r2SCAN run on Mo₅Ag₄O₁₇ (P1̄), temperature: 100 finished: share of the heat-carrying phonons' scattering that is by four-phonon collisions at 100 K by the Boltzmann equation in r2SCAN = 8.2 %, free path beyond which half of the heat is carried at 100 K by the Boltzmann equation in r2SCAN = 14.8 nm
Meep, on r2SCAN run on In₂Ti₂N (R3̄m) finished: contrast of the mask's dense lines = 92.9 %, mask's difference in best focus between two pitches = 11.5 nm